First-principles data

crystal & space group & system & functional & remark & substitution energy E$_{sub}$ [eV] \\
\hline
GaCo$_3$Sc$_4$ & No. 123 & lead substituting for gallium (PbGa), 1/4 substitution & DFT (PBEsol) & - & 0.95 \\
plumbic oxide & No. 62 & platinum substituting for lead (PtPb), 1/8 substitution & PET-OMat-S (machine-learned potential) & - & 0.83 \\
Al$_3$GaSb$_4$ & No. 25 & arsenic substituting for antimony (AsSb) (next to 3 Al and 1 Ga), 1/16 substitution & rev-vdW-DF2 & doubtful: it includes the strain energy of another functional's geometry & -0.43 \\
Sc$_5$Si$_3$ & No. 193 & titanium substituting for scandium (TiSc) (8-fold site), 1/30 substitution & DFT (PBEsol) & - & 0.19 \\